First-principles data

a 5-layer stack of WSe2 in AbA BcB CbC BaB AcA stacking, sites lettered from the bottom, anions in capitals; LDA (remark: not checked against measurements); van der Waals gap between the facing atomic planes of layers 1 and 2 from the bottom 3.080 angstrom; van der Waals gap between the facing atomic planes of layers 2 and 3 from the bottom 3.072 angstrom; van der Waals gap between the facing atomic planes of layers 3 and 4 from the bottom 3.089 angstrom; van der Waals gap between the facing atomic planes of layers 4 and 5 from the bottom 3.080 angstrom
Cu in Fm-3m, Te on Cu's site at the top of the slip by 1/6[11-2] on (111); r²SCAN; Bader charge of Te at the site nearest the fault plane -0.15 e; nearest-neighbour distance of Te at the site closest to the fault plane 2.59 angstrom; Bader charge of Te far from the fault -0.15 e; nearest-neighbor distance of Te far from the fault 2.618 angstrom; relaxation volume far from the fault 13.4 Å^3
Rh(acac) adsorbed on Rh(211), acac: acetylacetonate; rev-vdW-DF2; q_Bader(ads) -0.19 e; ΔΦ_ads at an area of 1.07 nm² per adsorbate -0.73 eV; top harmonic vibrational frequency of the adsorbed species 3060 cm⁻¹
adsorption of H2S on bare hexagonal La2O3(0001), molecularly adsorbed at 0.83 per nm²; r2SCAN+rVV10 (remark: at best metastable, as a reacted form is lower in r2SCAN+rVV10); energy cost of deforming the surface to its adsorbed geometry 0.03 eV; E_def(adsorbate) 0.01 eV; ΔE_int of the deformed adsorbate and slab -0.49 eV; nonlocal vdW term of the adsorption energy -0.14 eV; ΔZPE of adsorption 0.06 eV; top harmonic vibrational wavenumber of the adsorbate 2457 cm⁻¹